Computed values

compound & space group & theory & result \\
\hline
TbSc4S5 & R-3m & r2SCAN & r2SCAN superconducting coherence length in the clean limit 519 nm; clean-limit London penetration depth (r2SCAN) 67 nm; r2SCAN product λ⟨ω²⟩ of EPC constant and mean square phonon frequency 258 meV²; ω_log (r2SCAN) 20.5 meV \\
Li4MgAl & Immm & r2SCAN & r2SCAN superconducting coherence length in the clean limit 2231 nm; clean-limit London penetration depth (r2SCAN) 46 nm; r2SCAN product λ⟨ω²⟩ of EPC constant and mean square phonon frequency 276 meV²; ω_log (r2SCAN) 21.3 meV \\
La2TlH2 & I4/mmm & r2SCAN & r2SCAN superconducting coherence length in the clean limit 1400 nm; clean-limit London penetration depth (r2SCAN) 73 nm; r2SCAN product λ⟨ω²⟩ of EPC constant and mean square phonon frequency 512 meV²; ω_log (r2SCAN) 8.8 meV \\
RhAs & Pnma & r2SCAN & r2SCAN superconducting coherence length in the clean limit 566 nm; clean-limit London penetration depth (r2SCAN) 75 nm; λ × mean-squared phonon energy 131 meV²; ω_log (r2SCAN) 15.3 meV \\
Lu2RuZn & P4/mmm & r2SCAN & r2SCAN superconducting coherence length in the clean limit 2770 nm; clean-limit London penetration depth (r2SCAN) 44 nm; λ × mean-squared phonon energy 69 meV²; ω_log (r2SCAN) 11.2 meV \\